Calculated properties

[HSE06 hybrid DFT] orthorhombic Ca5Al2Sb6 (Pbam): largest principal value of the lattice thermal conductivity tensor at 300 K (HSE06, phonon BTE) = 2.41 W/m·K
[HSE06, with r2SCAN's spin-orbit correction] orthorhombic Ba3OTe2 (Pnma): theoretical absorber energy bandgap (Eg) in the photodiode = 2.34 eV
[HSE06 hybrid DFT] monoclinic Na3MoN3 (Cc): theoretical E_gap = 2.52 eV
[r2SCAN meta-GGA] orthorhombic Zr3IrN (Cmcm): ΔEf = -1.27 eV/atom
[r2SCAN meta-GGA] tetragonal MgCd4O5 (I-4): ρ = 6.02 g/cm^3, decomposition energy (negative if stable) = 102 meV/atom, cohesive energy (E_coh) = 3.52 eV/atom
[r2SCAN+rVV10] α-Fe: largest atomic magnetic moment = 2.80 μ_B, magnetization = 2.65 T, absolute DOS spin polarization at EF = 65 %, energy of the lowest non-ferromagnetic order relative to the ferromagnetic state = 355 meV per magnetic atom; vs measured: ordered moment 2.2 μB (for Fe, polarized neutron diffraction), saturation magnetisation 2.14 T (bcc, 0 K)
[r2SCAN+rVV10] monoclinic CuC3N3H5SBr (P21/c): max. AOFM for longitudinal acoustic waves = 62.30 10⁻¹⁵ s³/kg, largest Brillouin scattering figure of merit n⁷p²/ρv = 943.3 10⁻⁹ m² s/kg, pressure coefficient of the mean refractive index = 48.50 10⁻³ per GPa
[r2SCAN meta-GGA] ThCr2Si2-type PrNi2As2 (I4/mmm): G-modulus = 55 GPa, elastic modulus = 141 GPa